Simulation summary

Compound; Case; Functional; Remark; G(products) − G(reactants) at 25 °C with each gas at 1 bar [eV]; G(products) − G(reactants) at 400 °C with each gas at 1 bar [eV]; G(products) − G(reactants) at 900 °C with each gas at 1 bar [eV]
amorphous Y2O3; reaction Y-O + HF → Y-F + H-O of one molecule with one Y-O bond, at one 2.19 Å bond picked as typical, with the attacked Y bonded to 6 O, and the leaving O to 4 Y at angles of 107°, 110° and 133° to the bond; r2SCAN+rVV10; "this method missed its lab check on reaction energies; a learned potential made the glass; other bonds change too; the search is unsure in glasses with a metal; the molecule falls apart with no barrier; the attacked bond doesn't fully break"; -0.84; -0.26; 0.50